DFT results

[LAK] H substituting for O in a Mo(110)/monoclinic HfO2(010)/Mo(110) stack, 9.7 Å from the electrode's outer plane at interface 1, in the monoclinic HfO2, at a site bonded to 3 Hf, 9.4×10¹³ per cm² (remark: one site in one model): charge state at the electrode's Fermi level = 1 e, number of Bader electrons that the electrode gains from the defect = 0.25, Bader charge of the H atom = -0.66 e